Calculated properties

According to PET-OMAD-S (machine-learned potential), CrB-type VB (Cmcm) has a lowest optical phonon at the zone centre (negative if imaginary) of 284.8 cm⁻¹.
At the PBEsol level, tetragonal Ag2CdZrS4 (I-42m) (-1.5% biaxial strain parallel to (100)) shows a lowest optical phonon at the zone centre (negative if imaginary) of 28.02 cm⁻¹.